compound, space group, case, theory, principal ¹³C hyperfine coupling constant of smallest magnitude [MHz], ¹³C hyperfine principal value A2 (intermediate in magnitude) [MHz], largest-magnitude principal value of the ¹³C hyperfine tensor [MHz], core-polarization contribution to the ¹³C isotropic hyperfine coupling constant [MHz]
4H-SiC, P63mc, "B on Si's site next to Mg on Si's site, 4H polytype, charge +1, spin 1, on the quasi-cubic site of Si and the quasi-cubic site of Si, about C1 symmetry, nucleus: C with 4 Si at 1.88 to 1.90 Å, 2.93 Å from the atom with the most spin", hybrid DFT (HSE06), 3.33, 3.44, 12.7, -3.33
diamond (C), -, "Hg_C, charge -1, spin 1/2, about C3v symmetry, nucleus: C with 3 C at 1.48 to 1.51 Å and 1 Hg at 1.92 Å, 3.12 Å from the atom with the most spin, mean of 3 alike", hybrid DFT (HSE06), -2.49, -3.29, 15.2, -6.74